CsOH·2H2O [I4mm, no. 107] by r2SCAN+rVV10 -> formation energy from the elements -1.25 eV per atom
Th2ZrO6 [Imm2] by HSE06 -> atomic volume 13.3 Å³/atom
Cu2Pd3F10 [P21/c, no. 14] by r²SCAN -> maximum on-site magnetic moment 1.36 μ_B, saturation magnetic polarisation Js 0.00 T
Ba3Mn4Pd2As6 [I4/mmm, no. 139] by r²SCAN -> formation energy from the elements -0.92 eV per atom